Computed values

## amorphous In-Ga-Zn oxide (In:Ga:Zn = 1:4:1), O atom (neighbours Ga at 1.87 Å (which has 4 O), Ga at 1.90 Å (5 O), Zn at 2.00 Å (4 O)), defect-free, quenched sample 4
HSE06 ΔSCF on r2SCAN geometries results
remark: not checked against measurements; a learned potential made the glass
core-level O 1s binding-energy shift (relative to its element's mean in the defect-free film): -0.33 eV

## bare (110) surface of rutile TiO₂, Cl atom (in Cl3Si; bonded to Si, and to Ti of the surface; Cl-Si 2.11 Å, Cl-surface Ti 2.67 Å) of the adsorbed product of the step Si2Cl6 → SiCl3* + SiCl3* (SiCl3 = trichlorosilyl), 0.87 nm⁻² coverage
r2SCAN+rVV10 results
remark: the product may have lower forms
height above the adsorbate-free surface's top heavy atom: 1.3 Å

## gaseous SeCl(OtBu), name: (tert-butoxo)chloroselenium
CCSD(T)//ωB97X-D3(BJ) results
remark: not checked against measurements; the ion is at best metastable
adiabatic ionization energy: 8.43 eV

## 5-coordinate surface site on α-AlF₃(011̄2), reaction Al* + 3 F* + 2 Hdmae(g) → Al vacancy + AlF(dmae)2(g) + 2 HF(g) (dmae = 2-dimethylaminoethoxide) at a top Al atom (originally bonded to 5 F), 1.92 nm² supercell
r2SCAN+rVV10 results
remark: this method missed its lab check on which materials etch
overall reaction energy per atom removed: 4.61 eV

## polar orthorhombic (Pca21) Hf₀.₅Zr₀.₅O₂, 0% biaxial strain relative to the polar phase's (011) plane, lowest-energy orientation for this phase, one Hf₁₆Zr₁₆O₆₄ SQS cell
HSE06 on r2SCAN+rVV10 geometries results
remark: not checked against measurements
energy relative to the polar Pca21 film: 0.0 meV per formula unit

## hydroxylated rutile SnO₂(110) with 4.7 terminal OH and 4.7 bridging OH per nm², reaction O-H* + SiMe3(NMe2) → O-SiMe3* + HNMe2 (first ligand exchange), 1.29 nm² supercell
HSE06-D3(BJ)//r2SCAN+rVV10 results
remark: r2SCAN+rVV10 missed its lab check on barriers; a barrierless path may exist; a higher saddle may lie on the way; a lower path may exist; sensitive to the slab's thickness; the saddle covers only a later part of the step; the saddle covers only part of the step
reverse barrier (from the adsorbed products): 0.91 eV

## amorphous gallium-zinc oxide (5:1 Ga:Zn), Ga atom (bonded to 5 O at 1.82 to 2.20 Å), no defects, quench #4
HSE06 on r2SCAN geometries results
remark: such values missed their lab check; a learned potential made the glass
quadrupole coupling C_Q of ⁷¹Ga: 24.7 MHz

## bare a-Al₂O₃ slab, ligand transfer O* + MoF6 → O-MoF5* + F*, which hands F to a top Al atom (originally bonded to 3 O), 1.11 nm² supercell
rev-vdW-DF2//r2SCAN+rVV10 results
remark: not checked against measurements; a higher saddle may lie on the way; a ligand has nearly transferred in the adsorbed state; one patch of a glass that a learned potential made
activation barrier (from the adsorbed state): 0.09 eV

## pristine Pd(111), O atom (bonded to Mo) of intact adsorbed MoO2Cl2, 0.95 nm⁻² coverage
PBEsol ΔSCF on r2SCAN+rVV10 geometries results
remark: not checked against measurements; at best metastable, as a reacted form is lower
core-level O 1s binding-energy shift (relative to O bonded to Mo in gaseous MoO2Cl2, after adding the adsorbate-free surface's work function): -3.59 eV

## alpha-SnO in P4/nmm, interstitial H, charge +1, C1 but nearly Cs symmetry, local vibrational mode: the 3rd highest of 3, a bend or wag of H across its bond to O
HSE06 at r2SCAN's lattice results
remark: the structure may be metastable in r2SCAN
harmonic wavenumber: 822 cm-1

## the gas-phase ion-pair formation e⁻ + LaCp2H → LaCpH⁺ + Cp⁻ + e⁻
PBE0-D3(BJ)//ωB97X-D3(BJ) results
remark: not checked against measurements
thermochemical threshold energy at 0 K: 7.45 eV

## a single Sb adatom on θ-TaN(0001), with a full layer of NH in the places of the next N
transition-state theory on RPBE with rev-vdW-DF2's prefactor results
remark: the same calculation in r2SCAN+rVV10 missed its lab check on barriers; it may desorb before it hops; an idealized termination
rate per path of hopping in the easiest direction (25 °C): 1.4e+06 s⁻¹
rate per path of hopping in the easiest direction (100 °C): 2.5e+07 s⁻¹
rate per path of hopping in the easiest direction (250 °C): 6.2e+08 s⁻¹
rate per path of hopping in the easiest direction (400 °C): 3.7e+09 s⁻¹

## rhodium aluminide in Pm3̄m, silver diffusion via vacancies, substitutional on the Al site, paired with V_Al
RPBE on r2SCAN geometries results
remark: not checked against measurements; activation energies built on it missed their lab check
migration barrier (in all three dimensions): 2.26 eV
top of the highest hop in which the guest moves (above the lowest guest-vacancy pair): 2.26 eV

## monoclinic zirconia in P2₁/c, nitrogen-nitrogen pair (N_O–N_O), charge +2, spin 1, on the O site with 3 Zr at a mean 2.09 Å and the O site with 3 Zr at a mean 2.09 Å, about C1 symmetry, nucleus: Zr with 6 O at 2.07 to 2.26 Å and 1 N at 2.28 Å, 2.28 Å from the atom with the most spin
HSE06 hybrid DFT results
remark: the ground state is unsure
quadrupole coupling eQVzz/h of ⁹¹Zr: 26.9 MHz
field-gradient asymmetry η: 0.81
net spin on the atom (in its Voronoi cell): 0.037 electrons
net s spin on the atom (in its PAW sphere): 0.008 electrons
net p spin on the atom (in its PAW sphere): 0.004 electrons
net d spin on the atom (in its PAW sphere): 0.019 electrons

## tungsten (523) surface in Im3̄m, vicinal to (211), no surface reconstruction
RPBE on rescaled PBEsol geometries results
remark: not checked against measurements
work function: 4.23 eV
experimental value: W (Im-3m): work function 4.3 eV (single crystal, cold field-emission tip)

## monoclinic hafnium oxide, zirconium-strontium pair (Zr_Hf–Sr_Hf), charge -1, spin 1/2, about C1 symmetry, nucleus: O with 1 O at 2.09 Å and 4 Hf at 2.18 to 2.42 Å, 2.09 Å from the atom with the most spin
HSE06 hybrid DFT results
isotropic ¹⁷O hyperfine coupling a: -81.4 MHz
axial ¹⁷O hyperfine coupling b (A∥ = a + 2b): -65.8 MHz
quadrupole coupling eQVzz/h of ¹⁷O: -6.21 MHz
field-gradient asymmetry η: 0.07
net spin on the atom (in its Voronoi cell): 0.402 electrons
net s spin on the atom (in its PAW sphere): 0.012 electrons